Simulation summary

- amorphous InGaZnO4 quenched at 3 K/ps, Zn atom (bonded to 5 O at 1.95 to 2.28 Å), defect-free quenched configuration #8: r2SCAN (remark: such values missed their lab check; a learned potential made the glass; the sign means little, as η is near 1) electric quadrupole interaction constant C_Q(⁶⁷Zn) -14.1 MHz, EFG asymmetry parameter η 0.90
- a-In–Ga–Zn–O with cation ratio In:Ga:Zn = 1:1:2, Zn atom (bonded to 4 O; 3.20 Å from the defect) at interstitial H (charge -1; as H on metal; nearest metals Zn at 1.8 Å, In at 1.9 Å, Zn at 2.9 Å, Ga at 3.0 Å and Zn at 3.2 Å): LAK on r2SCAN geometries (remark: such values missed their lab check; a learned potential made the glass; usually not the lowest form at this charge; the sign means little, as η is near 1) electric quadrupole interaction constant C_Q(⁶⁷Zn) -22.8 MHz
- a-In–Ga–Zn–O with cation ratio In:Ga:Zn = 5:1:6, Zn atom (neighbours O at 1.95, 1.99, 2.03 and 2.05 Å; nearest metal In at 3.02 Å; 2.24 Å from the defect) at interstitial H (charge +1; as a hydroxyl; nearest metals Zn at 2.2 Å, Zn at 2.5 Å, In at 2.6 Å, In at 2.7 Å and Ga at 2.9 Å): LAK on r2SCAN geometries (remark: such values missed their lab check; a learned potential made the glass) electric quadrupole interaction constant C_Q(⁶⁷Zn) 23.8 MHz, EFG asymmetry parameter η 0.68
- amorphous indium zinc oxide with an atomic In:Zn ratio of 1:1, Zn atom (bonded to 5 O; to 4 O without the defect; 2.78 Å from the defect) at interstitial H (charge +1; as a hydroxyl; nearest metals In at 2.5 Å, In at 2.7 Å, In at 2.7 Å, Zn at 2.8 Å and Zn at 2.9 Å): HSE06 on r2SCAN geometries (remark: such values missed their lab check; a learned potential made the glass; includes a lasting rearrangement of the glass) electric quadrupole interaction constant C_Q(⁶⁷Zn) 22.3 MHz
- a-In–Ga–Zn–O with cation ratio In:Ga:Zn = 4:2:3, Zn atom (bonded to 4 O; 3.74 Å from the defect) at interstitial H (charge -1; as a hydroxyl; nearest metals In at 2.4 Å, In at 2.5 Å, Ga at 2.9 Å, Ga at 2.9 Å and In at 3.1 Å): HSE06 on r2SCAN geometries (remark: such values missed their lab check; a learned potential made the glass; it may ionize in a larger cell; metals trap two of the electrons, and in HSE06 such forms are almost never as stable as charge +1; includes a lasting rearrangement of the glass) electric quadrupole interaction constant C_Q(⁶⁷Zn) -25.3 MHz
- a-In–Ga–Zn–O with cation ratio In:Ga:Zn = 1:3:2, Zn atom (bonded to 5 O at 1.93 to 2.16 Å), defect-free quenched configuration #2: HSE06 on r2SCAN geometries (remark: such values missed their lab check; a learned potential made the glass) electric quadrupole interaction constant C_Q(⁶⁷Zn) 9.1 MHz
- a-In–Ga–Zn–O with cation ratio In:Ga:Zn = 10:1:1, Zn atom (bonded to 4 O; 3.19 Å from the defect) at interstitial H (charge -1; as H on metal; nearest metals Zn at 1.8 Å, In at 2.0 Å, In at 2.1 Å, Zn at 3.2 Å and In at 3.3 Å): LAK on r2SCAN geometries (remark: such values missed their lab check; a learned potential made the glass; usually not the lowest form at this charge) electric quadrupole interaction constant C_Q(⁶⁷Zn) -6.7 MHz
- amorphous gallium zinc oxide with an atomic Ga:Zn ratio of 1:5, Zn atom (bonded to 4 O at 1.93 to 2.04 Å), defect-free quenched configuration #1: r2SCAN (remark: such values missed their lab check; a learned potential made the glass) electric quadrupole interaction constant C_Q(⁶⁷Zn) 20.6 MHz, EFG asymmetry parameter η 0.51
- a-In–Ga–Zn–O with cation ratio In:Ga:Zn = 2:1:2, Zn atom (bonded to 5 O; 3.92 Å from the defect) at an O vacancy holding one H (charge +1; as H on metal; the missing O was bonded to 2 In and 2 Zn; nearest metals In at 2.1 Å, In at 2.3 Å, Zn at 2.5 Å, Zn at 3.1 Å and In at 3.7 Å): r2SCAN (remark: such values missed their lab check; a learned potential made the glass) electric quadrupole interaction constant C_Q(⁶⁷Zn) 25.5 MHz, EFG asymmetry parameter η 0.61
- amorphous indium zinc oxide with an atomic In:Zn ratio of 1:3, Zn atom (bonded to 4 O at 1.90 to 2.10 Å), defect-free quenched configuration #2: LAK on r2SCAN geometries (remark: such values missed their lab check; a learned potential made the glass) electric quadrupole interaction constant C_Q(⁶⁷Zn) -27.6 MHz
- amorphous indium zinc oxide with an atomic In:Zn ratio of 1:2, Zn atom (bonded to 4 O at 1.96 to 2.00 Å) (the 3rd highest in coupling of 3 such), defect-free quenched configuration #1: HSE06 on r2SCAN geometries (remark: such values missed their lab check; a learned potential made the glass) electric quadrupole interaction constant C_Q(⁶⁷Zn) 7.7 MHz
- amorphous Ga-Zn oxide (Ga:Zn = 5:1), Zn atom (bonded to 5 O; 3.70 Å from the defect) at an O vacancy (charge 0; the missing O was bonded to 3 Ga; nearest metals Ga at 1.5 Å, Ga at 1.9 Å, Ga at 2.5 Å, Ga at 3.1 Å and Ga at 3.5 Å): r2SCAN (remark: such values missed their lab check; a learned potential made the glass) electric quadrupole interaction constant C_Q(⁶⁷Zn) -21.9 MHz, EFG asymmetry parameter η 0.42